We ran DFT-LDA on a neutral indium vacancy (VIn) in InN4Sc2Y (P2/m) (32-atom cell) (remark: doubtful) and found that its total spin magnetic moment of the cell is 0.001 μ_B and its largest atomic spin magnetic moment is 0.000 μ_B.